* gaseous triethylantimony (SbEt3), Sb atom (bonded to 3 C), isolated molecule: PBEsol ΔSCF on r2SCAN+rVV10 geometries (remark: its lab check passed, but lacked some of these elements) shift in Sb 3d5/2 core ionisation energy relative to antimony attached to 3 H in SbH$_3$ gas -1.56 eV
* uncovered (111) face of copper, Sb atom (bonded to 3 C, and to 3 Cu of the surface) of intact adsorbed SbMe3, coverage 1.14 × 10¹⁴ cm⁻²: RPBE ΔSCF on r2SCAN+rVV10 geometries (remark: not checked against measurements) core-level Sb 3d5/2 binding-energy shift (relative to Sb bonded to 3 C in gaseous SbMe3, after adding the adsorbate-free surface's work function) -0.66 eV
* gaseous triethoxoantimony (Sb(OEt)3), Sb atom (bonded to 3 O), isolated molecule: RPBE ΔSCF on r2SCAN+rVV10 geometries (remark: its lab check passed, but lacked some of these elements) shift in Sb 3d5/2 core ionisation energy relative to antimony attached to 3 H in SbH$_3$ gas 0.22 eV
* α-cristobalite SiO2(101) with 4.9 single silanols per nm², Sb atom (in C6H19N3Sb; bonded to 3 N, and to O of the surface) of reacted Sb(NMe2)3 (turned into C6H19N3Sb (with H from the slab, on O)), coverage 0.61 per nm²: r2SCAN ΔSCF on r2SCAN+rVV10 geometries (remark: not checked against measurements; other products may be lower; less sure, as electrons probably drifted into a level that the hole pulls down) core-level Sb 3d5/2 binding-energy shift (relative to Sb bonded to 3 N in gaseous Sb(NMe2)3) 0.56 eV, final-state (screening) part of the Sb 3d5/2 shift (relative to Sb bonded to 3 N in gaseous Sb(NMe2)3) -0.65 eV
* clean (110) surface of GaSb, surface Sb atom (bonded to 3 Ga; level with the surface's top heavy atom; one of 6 alike): HSE06 ΔSCF on r2SCAN+rVV10 geometries (remark: the substrate's Sb line converged slowly; less sure, as electrons probably drifted into a level that the hole pulls down) Sb 3d5/2 core-level shift with respect to the substrate line -0.29 eV